DFT results

GeSb₂Se₂Te₂, sheet, +1.5% equibiaxial in-plane strain by TPSS (remark: doubtful) -> ionisation energy 5.8 eV
tetragonal ordered Cs₀.₆Na₀.₄Br (No. 139) by PET-MAD-S 1.6 (machine-learned potential) -> lowest zone-center optical phonon frequency (negative if imaginary) -76.08 cm^-1